- the reaction SiH2OC(CH3)(CHC(CH3)(O))* → acac* + SiH2* on Ru(10-15), acac: acetylacetonate: r²SCAN+rVV10//rev-vdW-DF2 (remark: not checked against measurements) reaction energy (each species adsorbed separately) 0.06 eV
- a-SiO2 slab with 4.1 surface OH per nm², reaction O-H* + Hf(NMe2)4 → O-Hf(NMe2)3* + HNMe2 (Hf(NMe2)4 = tetrakis(dimethylamido)hafnium) at a full inhibitor layer of 1,3-dimethylimidazol-2-ylidene (bound by IMe + H* → C5H9N2*; 0.7 per nm²), cell footprint 1.45 nm²: HSE06-D3(BJ)//r²SCAN+rVV10 (remark: not checked against measurements; one patch of a glass that a learned potential made; the slab has a lower form) reaction energy (from the separated reactants to the adsorbed products) -2.12 eV, reaction energy (from the separated reactants to the separated products) -2.06 eV
- hydroxylated alpha-Al2O3 (0001) surface with 15.3 bridging OH groups per square nanometre, reaction O-H* + SiH(NMe2)3 → O-SiH(NMe2)2* + HNMe2 (first ligand exchange), cell cross-section 1.37 nm² parallel to the surface: r²SCAN+rVV10 (remark: not checked against measurements) reaction energy (from the separated reactants to the separated products) -0.90 eV, reaction energy (from the separated reactants to the adsorbed products, before desorption) -1.13 eV, desorption energy of the gaseous product 0.23 eV
- Si(100)-(2×1), with one Cl on each dimer atom, etch step (*Si)2(*SiCl)Si• + ClF3(g) → (*Si)2(*SiCl)SiF + ClF2(g) (the dangling bond taking F from ClF3), 1.18 nm² cell: r²SCAN+rVV10 (remark: not checked against measurements; other bonds change too) reaction energy (from the separated reactants to the adsorbed products, before desorption) -6.10 eV
- amorphous Ta2O5 with 4.7 OH per nm², reaction HfCl4 → HfCl3* + Cl*, 1.27 nm² cell: ωB97M-V//r²SCAN+rVV10 (remark: not checked against measurements; one patch of a glass that a learned potential made; the slab has a lower form) reaction energy (from the separated reactants to the adsorbed products) -2.30 eV
- reaction Ir(acac)* + O* → Ir(CH3C(O)CC(CH3)O)* + OH* on Ir(111), acac: acetylacetonate: RPBE//rev-vdW-DF2 (remark: this method puts whole depositions too far uphill) reaction energy (each species adsorbed separately) 0.28 eV
- the reaction MoCp2* → Mo(cyclo[CCHCHCHCH])(Cp)* + H* on Si-terminated tetragonal MoSi2(112): optB88-vdW//rev-vdW-DF2 (remark: this method puts whole depositions too far uphill) reaction energy (each species adsorbed separately) -0.89 eV
- clean Cu(111), reaction HfCp(NMe2)3 → C11H22HfN3* + H* (by C-H scission; HfCp(NMe2)3 = (cyclopentadienyl)tris(dimethylamido)hafnium) at a full inhibitor layer of benzenethiol (bound by PhSH → C6H5S* + ½ H2; 5.4 per nm²), less one molecule per cell,, cell footprint 1.48 nm²: r²SCAN+rVV10 (remark: not checked against measurements; a product has no bond to the surface, and might desorb; a surface atom is drawn up, over an unknown barrier) reaction energy (from the separated reactants to the adsorbed products) 0.72 eV
- the reaction CH2OH* → CHOH* + H* on Al/Sc-terminated Al3Sc(111): rev-vdW-DF2 (remark: not checked against measurements) reaction energy (each species adsorbed separately) -0.12 eV
- bond cleavage in adsorbed SiCl2N(C(CH3)(NCH(CH3)2))(CH(CH3)2) yielding the adsorbates SiClN(C(CH3)(NCH(CH3)2))(CH(CH3)2) and Cl on CoSi2(110) with mixed Co/Si termination: RPBE//rev-vdW-DF2 (remark: not checked against measurements) reaction energy (each species adsorbed separately) -0.20 eV
- surface reaction CH3CH(CH2)NCH_ads → CH3CH(CH)NCH_ads + H_ads on CoAl(110), Al/Co termination: optB88-vdW//rev-vdW-DF2 (remark: not checked against measurements) reaction energy (each species adsorbed separately) 0.14 eV
- fluorosilicate glass (SiOF) with 7 atomic percent fluorine (model composition Si36F8O68), reaction Si-F + HBr → Si-Br + HF of one molecule with one Si-F bond, one 1.58 Å bond chosen for a low-energy saddle point, first coordination shell 1 F + 3 O around the attacked Si and 1 Si around the leaving F: r²SCAN on r²SCAN+rVV10 geometries (remark: the same calculation in r2SCAN+rVV10 missed its lab check on reaction energies; the glass is a bond-switching model) reaction energy (from the free gas and the empty glass, with the by-product removed to the gas, negative if favourable) 0.66 eV